Relaxed structures from a DFT study of Sn on Hf's site next to interstitial N in HfO2 (P21/c)

They can include metastable forms and reference structures, such as a clean host or a free molecule. Learned potentials proposed many of the starting structures, and made any amorphous part.

A periodic cell (Hf47NO96Sn, net moment 1 μB), relaxed in HSE06:
145
Lattice="-4.2463 10.3485 -5.2284 4.2463 10.3485 5.2284 11.134 -5.1742 -5.2284" pbc="T T T"
Hf 7.727 7.563 -9.012
O 6.154 6.536 -8.092
O 6.648 3.953 -7.685
O 6.726 9.094 -7.735
O 8.528 1.707 -7.042
O 3.406 6.873 -7.05
N 8.423 6.74 -6.855
Hf 5.064 2.768 -6.756
Hf -0.019 7.979 -6.754
Hf 5.14 7.954 -6.777
Hf 7.339 0.212 -6.315
Hf 2.216 5.39 -6.321
Hf 2.214 10.538 -6.292
Hf 7.383 10.577 -6.327
Sn 7.304 5.132 -6.14
O 9.265 9.8 -6.15
O 9.059 -0.874 -6.027
O 9.09 4.217 -5.958
O 3.92 4.283 -6.01
O 3.92 9.447 -6.024
O -1.203 9.468 -6.004
O 8.342 7.599 -5.866
O 10.906 -3.832 -5.398
O 5.794 6.432 -5.393
O 5.759 1.303 -5.341
O 10.905 1.316 -5.343
O 0.649 6.507 -5.346
O 10.89 6.497 -5.325
O 0.635 11.674 -5.326
O 5.779 11.677 -5.34
O 10.942 11.739 -5.319
O 6.204 3.756 -5.08
O 1.109 9.017 -5.104
O 6.226 9.014 -5.133
O 8.076 0.855 -4.422
O 2.957 6.054 -4.429
O -2.188 11.229 -4.394
O 2.953 11.212 -4.417
O 8.065 11.203 -4.403
O 7.983 5.788 -4.223
Hf 9.818 10.184 -4.156
Hf 9.798 -0.21 -4.136
Hf 9.827 4.919 -4.084
Hf 4.65 4.961 -4.116
Hf -0.458 10.148 -4.124
Hf 4.684 10.116 -4.149
Hf 9.787 15.341 -4.134
Hf 6.977 7.517 -3.778
Hf 6.911 2.328 -3.658
Hf 12.041 2.376 -3.695
Hf 12.017 7.546 -3.703
Hf 1.776 7.553 -3.7
Hf 1.779 12.717 -3.699
Hf 6.884 12.723 -3.71
Hf 12.044 12.739 -3.693
O 8.663 8.631 -3.46
O 8.606 -1.685 -3.401
O 8.66 3.362 -3.402
O 3.478 3.471 -3.386
O 3.486 8.635 -3.41
O -1.639 8.658 -3.384
O -1.663 13.777 -3.362
O 3.494 13.811 -3.422
O 8.618 13.806 -3.42
O 5.335 6.441 -2.758
O 5.324 1.241 -2.712
O 10.471 1.243 -2.723
O 0.211 6.431 -2.732
O 10.45 6.433 -2.718
O 0.192 11.624 -2.708
O 5.318 11.605 -2.735
O 10.457 11.631 -2.73
O 5.325 16.78 -2.729
O 5.796 -1.265 -2.494
O 0.68 3.926 -2.505
O 5.8 3.912 -2.484
O 10.934 3.925 -2.491
O 0.683 9.099 -2.495
O 5.819 9.088 -2.523
O 10.942 9.108 -2.5
O 0.69 14.284 -2.497
O 5.807 14.268 -2.504
O 2.519 1.703 -1.811
O 7.64 1.695 -1.78
O 12.721 1.822 -1.779
O 2.527 6.875 -1.812
O 7.633 6.932 -1.815
O 12.763 6.897 -1.822
O 2.512 12.071 -1.808
O 7.619 12.055 -1.822
O 2.519 17.234 -1.825
Hf -0.903 2.811 -1.557
Hf 4.237 2.796 -1.51
Hf 9.364 2.785 -1.513
Hf -0.869 7.951 -1.524
Hf 4.252 7.974 -1.544
Hf 9.359 7.987 -1.532
Hf -0.871 13.208 -1.503
Hf 4.233 13.153 -1.531
Hf 1.335 0.211 -1.09
Hf 1.345 5.388 -1.087
Hf 6.471 5.405 -1.109
Hf 11.583 5.402 -1.081
Hf 6.445 10.548 -1.1
Hf 1.332 10.568 -1.079
Hf 1.334 15.758 -1.084
O 3.033 4.271 -0.762
O 8.184 4.308 -0.817
O 13.318 4.342 -0.806
O 3.058 9.475 -0.809
O 8.179 9.486 -0.812
O 3.053 14.661 -0.806
O 4.882 6.493 -0.121
O 10.003 6.514 -0.115
O 4.888 11.677 -0.125
O 0.23 3.842 0.096
O 5.36 3.84 0.123
O 10.491 3.849 0.114
O 0.263 9.006 0.122
O 5.37 9.012 0.105
O 10.488 9.015 0.116
O 0.258 14.193 0.122
O 5.366 14.188 0.111
O 0.236 19.4 0.143
O 2.07 6.031 0.825
O 7.201 6.054 0.787
O 12.311 6.061 0.792
O 2.078 11.225 0.802
O 7.203 11.23 0.79
O 2.094 16.422 0.8
Hf 3.788 4.945 1.109
Hf 8.916 4.968 1.08
Hf 3.794 10.136 1.075
Hf 8.912 10.133 1.083
Hf 3.799 15.31 1.077
Hf 6.013 7.541 1.521
Hf 11.141 7.557 1.534
Hf 6.02 12.715 1.524
O 2.626 8.634 1.807
O 7.725 8.642 1.818
O 2.608 13.816 1.799
O 4.441 6.441 2.504
O 4.453 11.609 2.478
O 4.929 9.099 2.734
Hf 3.351 8.002 3.714

A periodic cell (Hf47NO96Sn, charge -1), relaxed in HSE06:
145
Lattice="-4.2463 10.3485 -5.2284 4.2463 10.3485 5.2284 11.134 -5.1742 -5.2284" pbc="T T T"
Hf 7.767 7.549 -8.922
O 6.172 6.452 -7.986
O 6.661 3.946 -7.743
O 6.67 9.121 -7.74
O 8.53 1.702 -7.064
O 3.392 6.891 -7.042
O 8.419 7.001 -6.99
Hf 5.117 2.804 -6.766
Hf 5.115 7.983 -6.769
Hf -0.023 7.99 -6.739
Hf 7.352 0.228 -6.323
Hf 2.217 5.379 -6.32
Sn 7.314 5.403 -6.287
Hf 2.198 10.555 -6.306
Hf 7.345 10.569 -6.318
N 9.065 4.358 -6.079
O 9.062 -0.876 -6.035
O 3.932 4.283 -6.029
O -1.182 9.508 -6.022
O 3.933 9.478 -6.038
O 9.072 9.501 -6.033
O 10.918 1.335 -5.356
O 0.647 6.496 -5.351
O 5.771 6.486 -5.367
O 10.898 -3.846 -5.348
O 5.769 1.334 -5.341
O 10.883 6.567 -5.271
O 0.642 11.675 -5.339
O 5.771 11.68 -5.348
O 10.894 11.686 -5.344
O 6.255 3.838 -5.12
O 1.122 9.015 -5.137
O 6.247 9.009 -5.118
O 8.086 0.879 -4.435
O 2.978 6.022 -4.447
O -2.198 11.189 -4.377
O 2.97 11.218 -4.435
O 8.078 11.222 -4.428
O 8.066 6.048 -4.348
Hf 9.805 -0.205 -4.153
Hf 4.675 4.945 -4.138
Hf 9.807 4.974 -4.082
Hf -0.483 10.115 -4.055
Hf 4.678 10.126 -4.147
Hf 9.803 10.139 -4.142
Hf 9.802 15.31 -4.142
Hf 6.901 2.368 -3.698
Hf 12.027 2.369 -3.708
Hf 1.794 7.539 -3.734
Hf 6.905 7.554 -3.685
Hf 12.03 7.554 -3.697
Hf 1.792 12.717 -3.708
Hf 6.896 12.721 -3.698
Hf 12.039 12.699 -3.717
O -1.545 8.438 -3.577
O 8.612 -1.703 -3.422
O 3.495 3.451 -3.407
O 8.618 3.459 -3.425
O 3.543 8.594 -3.449
O 8.621 8.647 -3.402
O -1.639 13.798 -3.413
O 3.505 13.809 -3.413
O 8.612 13.807 -3.421
O 0.264 11.671 -2.763
O 5.328 1.252 -2.727
O 10.451 1.27 -2.736
O 0.235 6.389 -2.745
O 5.34 6.422 -2.734
O 10.459 6.447 -2.688
O 5.329 11.601 -2.731
O 10.448 11.607 -2.73
O 5.324 16.778 -2.725
O 0.869 9.023 -2.573
O 5.802 -1.257 -2.506
O 0.688 3.901 -2.495
O 5.808 3.911 -2.495
O 10.929 3.921 -2.476
O 5.81 9.1 -2.489
O 10.939 9.102 -2.498
O 0.67 14.279 -2.501
O 5.81 14.262 -2.498
O 2.509 1.717 -1.797
O 7.64 1.713 -1.815
O 12.767 1.716 -1.813
O 2.547 6.849 -1.835
O 7.635 6.915 -1.779
O 12.777 6.883 -1.809
O 2.516 12.043 -1.806
O 7.644 12.056 -1.816
O 2.503 17.251 -1.795
O -1.071 10.064 -1.725
Hf -0.842 7.977 -1.608
Hf -0.885 2.794 -1.528
Hf 4.238 2.791 -1.516
Hf 9.356 2.8 -1.524
Hf 4.218 7.984 -1.527
Hf 9.365 7.987 -1.516
Hf -0.914 13.139 -1.52
Hf 4.215 13.131 -1.528
Hf 1.341 0.205 -1.079
Hf 1.345 5.384 -1.093
Hf 6.458 5.396 -1.085
Hf 11.588 5.395 -1.072
Hf 1.227 10.536 -1.099
Hf 6.458 10.565 -1.082
Hf 1.328 15.726 -1.091
O 3.055 4.284 -0.787
O 8.181 4.31 -0.805
O 13.302 4.3 -0.799
O 3.023 9.463 -0.805
O 8.178 9.483 -0.791
O 3.058 14.651 -0.817
O 4.888 6.507 -0.115
O 10.01 6.512 -0.099
O 4.889 11.674 -0.113
O 0.237 3.841 0.114
O 5.372 3.847 0.114
O 10.485 3.844 0.122
O 5.357 9.019 0.117
O 10.492 9.02 0.114
O 0.236 14.206 0.112
O 5.365 14.181 0.117
O 0.239 19.362 0.113
O 0.248 9.019 0.155
O 2.085 6.048 0.8
O 7.195 6.044 0.815
O 12.322 6.049 0.806
O 2.054 11.218 0.791
O 7.203 11.224 0.807
O 2.04 16.322 0.808
Hf 3.797 4.952 1.093
Hf 8.92 4.964 1.095
Hf 3.764 10.138 1.067
Hf 8.92 10.134 1.089
Hf 3.795 15.296 1.08
Hf 6.013 7.553 1.532
Hf 11.141 7.551 1.534
Hf 6.015 12.716 1.535
O 2.609 8.635 1.82
O 7.733 8.639 1.821
O 2.631 13.789 1.806
O 4.443 6.436 2.498
O 4.447 11.597 2.496
O 4.924 9.094 2.733
Hf 3.354 7.981 3.7

A periodic cell (Hf47NO96Sn, charge -3), relaxed in HSE06:
145
Lattice="-4.2463 10.3485 -5.2284 4.2463 10.3485 5.2284 11.134 -5.1742 -5.2284" pbc="T T T"
Hf 7.789 7.518 -9.051
O 6.173 6.499 -8.032
O 6.669 3.988 -7.721
O 6.71 9.065 -7.734
O 8.657 6.445 -7.559
O 8.531 1.707 -7.052
O 3.399 6.877 -7.045
Hf -0.042 7.955 -6.767
Hf 5.119 2.829 -6.742
Hf 5.138 7.967 -6.747
Hf 9.898 7.71 -6.576
Sn 7.366 5.422 -6.366
Hf 7.344 0.237 -6.308
Hf 2.215 5.392 -6.303
Hf 7.348 10.546 -6.312
Hf 2.216 10.566 -6.292
O 9.037 -0.891 -6.022
O 3.911 4.286 -6.011
O -1.229 9.414 -6.042
O 3.915 9.452 -6.023
O 9.042 9.465 -5.989
O 8.991 4.23 -5.93
O 10.895 -3.856 -5.406
O 5.736 6.437 -5.38
O 10.894 11.681 -5.353
O 10.867 1.322 -5.341
O 5.784 1.356 -5.331
O 0.63 6.508 -5.344
O 11.009 6.462 -5.3
O 0.639 11.67 -5.342
O 5.782 11.668 -5.346
O 6.254 3.838 -5.124
N 8.45 6.784 -5.148
O 1.081 9.024 -5.097
O 6.227 8.995 -5.129
O -2.079 11.339 -4.696
O 8.069 0.837 -4.415
O 2.95 6.062 -4.434
O 2.955 11.224 -4.424
O 8.096 11.244 -4.431
Hf 9.791 15.324 -4.161
Hf 9.799 -0.226 -4.136
Hf 4.708 4.983 -4.133
Hf 9.436 5.177 -4.093
Hf 4.68 10.114 -4.14
Hf 9.818 10.142 -4.118
Hf -0.481 10.165 -4.148
Hf 6.929 2.388 -3.692
Hf 11.985 2.418 -3.715
Hf 7.054 7.467 -3.706
Hf 12.022 7.529 -3.707
Hf 1.765 7.556 -3.687
Hf 1.731 12.732 -3.67
Hf 6.91 12.723 -3.704
Hf 12.042 12.732 -3.709
O 8.729 3.292 -3.454
O 8.606 -1.7 -3.395
O 3.462 3.509 -3.404
O -1.678 8.707 -3.374
O 3.464 8.651 -3.407
O 3.495 13.793 -3.414
O 8.629 13.83 -3.411
O 8.621 8.731 -3.303
O -1.697 13.811 -3.316
O 7.63 5.529 -3.19
O 10.472 1.22 -2.723
O 5.34 1.252 -2.717
O 0.189 6.437 -2.726
O 5.265 6.471 -2.749
O 10.413 6.492 -2.695
O 0.209 11.578 -2.709
O 5.34 11.626 -2.747
O 10.46 11.652 -2.732
O 5.327 16.769 -2.722
O 5.789 -1.268 -2.473
O 0.67 3.925 -2.512
O 5.754 3.874 -2.5
O 0.666 9.079 -2.498
O 5.783 9.141 -2.519
O 10.956 9.13 -2.465
O 0.709 14.269 -2.525
O 5.807 14.272 -2.492
O 10.956 3.917 -2.448
O 2.549 1.669 -1.918
O 2.508 17.179 -1.858
O 7.644 1.708 -1.799
O 12.768 1.711 -1.81
O 2.522 6.876 -1.818
O 12.771 6.87 -1.829
O 2.54 12.037 -1.816
O 7.643 12.094 -1.817
Hf -0.907 2.815 -1.558
Hf 4.229 2.81 -1.521
Hf 9.393 2.78 -1.544
O 7.504 7.236 -1.522
Hf -0.895 8.016 -1.478
Hf 4.287 7.953 -1.542
Hf 9.352 8.04 -1.452
Hf 4.223 13.144 -1.537
Hf 1.34 0.213 -1.171
Hf 6.591 5.427 -1.24
Hf 1.332 5.411 -1.076
Hf 11.565 5.386 -1.097
Hf 1.343 10.534 -1.068
Hf 6.473 10.567 -1.111
Hf 1.281 15.679 -1.113
O 8.234 4.285 -0.809
O 13.302 4.304 -0.804
O 3.072 9.449 -0.792
O 8.262 9.635 -0.795
O 3.03 14.633 -0.791
O 2.982 4.232 -0.748
O 4.896 6.482 -0.131
O 10.013 6.509 -0.092
O 4.909 11.681 -0.139
O 5.339 3.822 0.1
O 10.514 3.844 0.139
O 0.208 3.854 0.071
O 0.267 8.997 0.083
O 5.402 9.013 0.096
O 5.348 14.207 0.106
O 0.239 19.373 0.108
O 10.491 9.025 0.155
O 0.221 14.192 0.172
O 7.208 5.985 0.786
O 2.058 6.06 0.8
O 12.33 6.066 0.788
O 2.143 11.247 0.803
O 7.203 11.241 0.792
O 2.083 16.431 0.782
Hf 3.78 4.904 1.12
Hf 8.918 4.941 1.094
Hf 3.808 10.111 1.064
Hf 8.915 10.16 1.113
Hf 3.783 15.322 1.08
Hf 6.027 7.483 1.471
Hf 11.143 7.545 1.548
Hf 6.029 12.736 1.502
O 2.597 8.644 1.815
O 7.74 8.616 1.78
O 2.596 13.832 1.815
O 4.424 6.422 2.486
O 4.455 11.608 2.464
O 4.923 9.062 2.69
Hf 3.343 7.968 3.684

A periodic cell (Hf47NO96Sn, net moment 1 μB), relaxed in DD-r2SCAN (22% exact exchange):
145
Lattice="-4.2408 10.328 -5.2028 4.2408 10.328 5.2028 11.0645 -5.164 -5.2028" pbc="T T T"
Hf 7.664 7.549 -8.966
O 6.102 6.513 -8.038
O 6.602 3.947 -7.651
O 6.679 9.073 -7.699
O 8.451 1.725 -6.987
O 3.356 6.879 -6.996
N 8.36 6.734 -6.811
Hf 5.023 2.759 -6.721
Hf 5.095 7.936 -6.741
Hf -0.037 7.959 -6.719
Hf 7.284 0.208 -6.283
Hf 2.185 5.375 -6.289
Hf 2.183 10.516 -6.262
Hf 7.328 10.549 -6.295
Sn 7.247 5.126 -6.114
O 9.209 9.785 -6.134
O 9.012 -0.852 -6.014
O 3.898 4.293 -5.999
O 3.896 9.45 -6.013
O -1.201 9.468 -5.991
O 9.036 4.234 -5.947
O 8.282 7.585 -5.814
O 10.83 -3.824 -5.363
O 5.75 6.42 -5.364
O 5.71 1.303 -5.308
O 10.829 1.316 -5.309
O 0.623 6.496 -5.313
O 10.816 6.485 -5.294
O 0.61 11.654 -5.295
O 5.73 11.655 -5.308
O 10.866 11.716 -5.286
O 6.166 3.747 -5.061
O 1.095 8.997 -5.082
O 6.184 8.996 -5.11
O 8.01 0.831 -4.381
O 2.917 6.022 -4.389
O -2.201 11.189 -4.357
O 2.912 11.171 -4.377
O 8.001 11.159 -4.366
O 7.918 5.763 -4.19
Hf 9.741 -0.207 -4.114
Hf 9.765 4.914 -4.065
Hf 4.618 4.953 -4.096
Hf -0.466 10.131 -4.102
Hf 4.65 10.1 -4.127
Hf 9.761 10.165 -4.133
Hf 9.73 15.311 -4.112
Hf 6.934 7.507 -3.761
Hf 11.968 2.374 -3.675
Hf 1.754 7.54 -3.68
Hf 11.947 7.533 -3.684
Hf 1.758 12.696 -3.68
Hf 6.84 12.699 -3.692
Hf 11.972 12.717 -3.673
Hf 6.865 2.328 -3.641
O 8.57 -1.704 -3.402
O 8.623 3.336 -3.405
O 3.466 3.444 -3.388
O -1.627 8.621 -3.384
O 3.473 8.598 -3.41
O 8.623 8.602 -3.448
O -1.654 13.735 -3.36
O 3.481 13.764 -3.421
O 8.582 13.757 -3.42
O 5.284 1.237 -2.693
O 10.406 1.235 -2.702
O 0.195 6.416 -2.712
O 5.297 6.426 -2.74
O 10.385 6.418 -2.699
O 0.178 11.598 -2.689
O 5.279 11.578 -2.716
O 10.392 11.603 -2.709
O 5.286 16.744 -2.709
O 5.767 -1.261 -2.485
O 0.676 3.919 -2.497
O 5.77 3.905 -2.478
O 10.879 3.919 -2.484
O 0.678 9.082 -2.486
O 5.791 9.07 -2.515
O 10.889 9.091 -2.491
O 5.778 14.241 -2.496
O 0.685 14.255 -2.488
O 2.487 1.718 -1.785
O 7.582 1.713 -1.754
O 12.641 1.833 -1.751
O 2.497 6.879 -1.786
O 7.58 6.933 -1.791
O 12.682 6.902 -1.794
O 7.563 12.049 -1.795
O 2.481 12.065 -1.781
O 2.488 17.218 -1.798
Hf -0.902 2.801 -1.548
Hf 4.214 2.788 -1.502
Hf 9.316 2.776 -1.505
Hf -0.869 7.935 -1.512
Hf 4.229 7.954 -1.536
Hf 9.311 7.968 -1.522
Hf 4.21 13.122 -1.522
Hf -0.872 13.179 -1.494
Hf 1.323 0.207 -1.085
Hf 1.332 5.375 -1.081
Hf 6.436 5.39 -1.105
Hf 11.522 5.386 -1.075
Hf 1.322 10.544 -1.073
Hf 6.41 10.522 -1.095
Hf 1.322 15.723 -1.077
O 3.029 4.281 -0.775
O 8.156 4.318 -0.83
O 13.265 4.351 -0.819
O 3.054 9.474 -0.82
O 8.15 9.484 -0.82
O 3.049 14.65 -0.818
O 4.852 6.481 -0.115
O 9.95 6.502 -0.107
O 4.858 11.655 -0.119
O 0.235 3.831 0.092
O 5.342 3.831 0.118
O 10.447 3.838 0.109
O 0.265 8.986 0.117
O 5.351 8.991 0.101
O 10.444 8.994 0.112
O 0.261 14.162 0.118
O 5.346 14.158 0.106
O 0.242 19.358 0.137
O 2.048 6.001 0.839
O 7.156 6.023 0.8
O 12.241 6.026 0.808
O 2.057 11.181 0.817
O 7.157 11.187 0.805
O 2.071 16.368 0.816
Hf 3.774 4.939 1.104
Hf 8.878 4.96 1.076
Hf 3.78 10.117 1.072
Hf 8.874 10.115 1.081
Hf 3.785 15.283 1.074
Hf 5.987 7.528 1.514
Hf 11.09 7.543 1.527
Hf 5.993 12.692 1.517
O 2.631 8.595 1.783
O 7.706 8.605 1.794
O 2.615 13.767 1.774
O 4.421 6.425 2.498
O 4.432 11.583 2.473
O 4.919 9.081 2.715
Hf 3.346 7.98 3.697

A periodic cell (Hf47NO96Sn, charge -1), relaxed in DD-r2SCAN (22% exact exchange):
145
Lattice="-4.2408 10.328 -5.2028 4.2408 10.328 5.2028 11.0645 -5.164 -5.2028" pbc="T T T"
Hf 7.701 7.537 -8.877
O 6.115 6.434 -7.936
O 6.614 3.941 -7.71
O 6.621 9.104 -7.707
O 8.46 1.713 -7.019
O 3.34 6.899 -6.989
O 8.349 6.993 -6.939
Hf 5.075 2.796 -6.734
Hf -0.042 7.973 -6.705
Hf 5.07 7.966 -6.734
Hf 7.296 0.226 -6.294
Hf 2.186 5.367 -6.291
Sn 7.252 5.392 -6.258
Hf 2.167 10.532 -6.276
Hf 7.289 10.545 -6.289
N 8.995 4.35 -6.052
O 9.013 -0.854 -6.023
O 3.911 4.298 -6.02
O -1.182 9.508 -6.009
O 3.909 9.481 -6.026
O 9.023 9.5 -6.023
O 10.822 -3.835 -5.315
O 5.72 1.337 -5.311
O 10.841 1.335 -5.325
O 0.622 6.487 -5.321
O 5.722 6.477 -5.336
O 0.616 11.654 -5.308
O 5.721 11.66 -5.316
O 10.819 11.666 -5.314
O 10.806 6.552 -5.246
O 6.217 3.833 -5.103
O 1.107 8.996 -5.117
O 6.207 8.991 -5.099
O 8.021 0.862 -4.398
O 2.935 5.99 -4.408
O 2.928 11.178 -4.397
O 8.012 11.18 -4.39
O 7.997 6.018 -4.313
O -2.214 11.152 -4.342
Hf 9.747 -0.2 -4.134
Hf 4.642 4.941 -4.118
Hf 9.744 4.967 -4.065
Hf 4.644 10.112 -4.126
Hf 9.746 10.122 -4.123
Hf 9.744 15.283 -4.122
Hf -0.491 10.102 -4.034
Hf 6.855 2.37 -3.681
Hf 11.954 2.37 -3.691
Hf 1.774 7.528 -3.718
Hf 6.858 7.544 -3.67
Hf 11.958 7.543 -3.681
Hf 1.772 12.699 -3.692
Hf 6.85 12.7 -3.681
Hf 11.97 12.68 -3.7
O -1.535 8.411 -3.573
O 3.53 8.559 -3.451
O 8.574 -1.718 -3.422
O 3.481 3.426 -3.409
O 8.577 3.436 -3.42
O 8.583 8.611 -3.404
O -1.63 13.752 -3.413
O 3.494 13.764 -3.414
O 8.574 13.76 -3.424
O 5.288 1.25 -2.71
O 10.385 1.266 -2.718
O 0.22 6.377 -2.727
O 5.299 6.409 -2.716
O 10.393 6.433 -2.672
O 5.289 11.578 -2.713
O 10.384 11.584 -2.713
O 0.253 11.652 -2.747
O 5.284 16.745 -2.707
O 0.865 9.012 -2.565
O 5.772 -1.25 -2.499
O 0.682 3.897 -2.489
O 5.778 3.907 -2.489
O 10.874 3.916 -2.471
O 5.78 9.086 -2.483
O 10.884 9.087 -2.492
O 5.782 14.238 -2.491
O 0.666 14.254 -2.496
O 2.477 1.734 -1.773
O 7.582 1.731 -1.788
O 12.685 1.733 -1.787
O 2.516 6.855 -1.81
O 7.578 6.922 -1.754
O 12.695 6.891 -1.784
O 2.487 12.041 -1.78
O 7.587 12.054 -1.791
O 2.471 17.238 -1.77
O -1.073 10.045 -1.728
Hf -0.843 7.963 -1.597
Hf -0.885 2.787 -1.52
Hf 4.213 2.784 -1.509
Hf 9.306 2.793 -1.515
Hf 4.195 7.966 -1.521
Hf 9.315 7.969 -1.509
Hf -0.912 13.109 -1.514
Hf 4.193 13.105 -1.52
Hf 1.329 0.203 -1.075
Hf 1.332 5.372 -1.089
Hf 6.421 5.384 -1.082
Hf 11.526 5.383 -1.069
Hf 1.219 10.516 -1.097
Hf 6.421 10.542 -1.078
Hf 1.317 15.694 -1.088
O 3.05 4.296 -0.801
O 8.151 4.322 -0.817
O 13.248 4.313 -0.814
O 3.019 9.465 -0.818
O 8.15 9.486 -0.806
O 3.055 14.645 -0.831
O 4.857 6.497 -0.11
O 9.955 6.503 -0.095
O 4.859 11.655 -0.108
O 0.242 3.832 0.108
O 5.352 3.838 0.107
O 10.441 3.836 0.115
O 0.25 9 0.144
O 5.337 9.001 0.11
O 10.447 9.002 0.108
O 0.241 14.174 0.104
O 5.345 14.153 0.11
O 0.244 19.323 0.107
O 2.062 6.018 0.813
O 7.148 6.014 0.827
O 12.25 6.019 0.82
O 2.032 11.177 0.805
O 7.157 11.183 0.819
O 2.019 16.274 0.82
Hf 3.782 4.947 1.087
Hf 8.881 4.96 1.09
Hf 3.75 10.122 1.062
Hf 8.881 10.119 1.083
Hf 3.779 15.272 1.075
Hf 5.987 7.542 1.523
Hf 11.089 7.541 1.525
Hf 5.988 12.695 1.525
O 2.614 8.599 1.792
O 7.714 8.605 1.795
O 2.636 13.744 1.779
O 4.422 6.423 2.489
O 4.425 11.574 2.489
O 4.913 9.079 2.712
Hf 3.349 7.963 3.681

A periodic cell (Hf47NO96Sn, charge -3), relaxed in DD-r2SCAN (22% exact exchange):
145
Lattice="-4.2408 10.328 -5.2028 4.2408 10.328 5.2028 11.0645 -5.164 -5.2028" pbc="T T T"
Hf 7.728 7.509 -9
O 6.123 6.483 -7.973
O 6.626 3.983 -7.685
O 6.668 9.049 -7.693
O 8.601 6.43 -7.522
O 8.46 1.722 -6.999
O 3.354 6.888 -6.987
Hf 5.082 2.826 -6.704
Hf -0.055 7.942 -6.727
Hf 5.098 7.954 -6.705
Hf 9.84 7.697 -6.544
Hf 7.29 0.237 -6.27
Hf 2.189 5.384 -6.267
Sn 7.313 5.416 -6.333
Hf 2.189 10.55 -6.257
Hf 7.299 10.524 -6.275
O 8.991 -0.866 -6.001
O 3.894 4.303 -5.995
O -1.223 9.419 -6.025
O 3.896 9.458 -6.004
O 8.995 9.458 -5.964
O 8.935 4.237 -5.907
O 10.823 -3.842 -5.367
O 10.797 1.327 -5.304
O 5.74 1.365 -5.292
O 5.695 6.433 -5.341
O 0.611 6.505 -5.307
O 10.941 6.453 -5.264
O 0.621 11.658 -5.307
O 5.737 11.652 -5.31
O 10.822 11.665 -5.314
O 6.226 3.844 -5.101
N 8.394 6.777 -5.121
O 1.07 9.014 -5.069
O 6.191 8.982 -5.101
O -2.082 11.317 -4.669
O 8.01 0.826 -4.372
O 2.915 6.038 -4.392
O 2.921 11.193 -4.383
O 8.036 11.208 -4.388
Hf 9.745 -0.217 -4.109
Hf 4.677 4.981 -4.108
Hf 9.389 5.174 -4.073
Hf 4.652 10.103 -4.113
Hf 9.761 10.125 -4.089
Hf -0.488 10.157 -4.121
Hf 9.738 15.3 -4.135
Hf 6.89 2.396 -3.669
Hf 11.919 2.421 -3.69
Hf 7.008 7.457 -3.681
Hf 11.955 7.522 -3.681
Hf 1.748 7.551 -3.664
Hf 6.869 12.705 -3.68
Hf 11.972 12.715 -3.685
Hf 1.717 12.716 -3.647
O 8.573 -1.711 -3.389
O 8.69 3.285 -3.443
O 3.454 3.486 -3.405
O 3.453 8.623 -3.4
O -1.669 8.685 -3.365
O 3.485 13.754 -3.403
O 8.595 13.787 -3.405
O 8.577 8.707 -3.283
O -1.686 13.779 -3.308
O 7.59 5.526 -3.161
O 10.412 1.219 -2.699
O 5.305 1.253 -2.694
O 0.176 6.429 -2.702
O 5.231 6.458 -2.724
O 10.354 6.484 -2.672
O 0.201 11.562 -2.686
O 5.306 11.604 -2.722
O 10.398 11.628 -2.706
O 5.294 16.739 -2.697
O 5.765 -1.258 -2.459
O 0.671 3.925 -2.499
O 5.726 3.87 -2.488
O 0.663 9.069 -2.481
O 5.76 9.126 -2.507
O 10.906 9.115 -2.451
O 0.703 14.245 -2.508
O 5.783 14.249 -2.478
O 10.903 3.918 -2.436
O 2.524 1.688 -1.896
O 7.596 1.728 -1.771
O 12.694 1.727 -1.78
O 2.498 6.884 -1.79
O 12.698 6.879 -1.797
O 2.516 12.034 -1.787
O 7.593 12.093 -1.785
O 2.484 17.168 -1.828
Hf -0.9 2.812 -1.544
Hf 4.21 2.805 -1.511
Hf 9.348 2.778 -1.528
O 7.454 7.23 -1.488
Hf 4.266 7.939 -1.528
Hf -0.893 8.004 -1.464
Hf 4.205 13.12 -1.522
Hf 9.302 8.022 -1.436
Hf 1.333 0.215 -1.163
Hf 6.555 5.413 -1.221
Hf 1.324 5.403 -1.067
Hf 11.509 5.379 -1.086
Hf 1.336 10.517 -1.057
Hf 6.443 10.545 -1.101
Hf 1.274 15.651 -1.101
O 2.982 4.244 -0.754
O 8.206 4.293 -0.805
O 13.251 4.315 -0.809
O 3.069 9.45 -0.797
O 8.238 9.637 -0.799
O 3.028 14.626 -0.795
O 4.868 6.475 -0.119
O 9.963 6.501 -0.08
O 4.884 11.663 -0.129
O 5.33 3.824 0.099
O 10.474 3.839 0.139
O 0.218 3.85 0.072
O 0.268 8.987 0.091
O 5.386 8.998 0.095
O 5.331 14.184 0.105
O 0.251 19.34 0.106
O 10.451 9.01 0.156
O 0.23 14.166 0.172
O 2.045 6.04 0.814
O 7.167 5.959 0.807
O 12.265 6.041 0.808
O 2.13 11.214 0.821
O 7.161 11.2 0.81
O 2.067 16.389 0.799
Hf 3.771 4.905 1.118
Hf 8.884 4.938 1.097
Hf 3.799 10.098 1.064
Hf 8.881 10.149 1.114
Hf 3.773 15.3 1.082
Hf 6.007 7.477 1.469
Hf 11.096 7.539 1.546
Hf 6.006 12.718 1.496
O 2.605 8.615 1.797
O 7.728 8.586 1.76
O 2.605 13.794 1.799
O 4.41 6.412 2.485
O 4.436 11.588 2.462
O 4.918 9.049 2.676
Hf 3.344 7.953 3.672
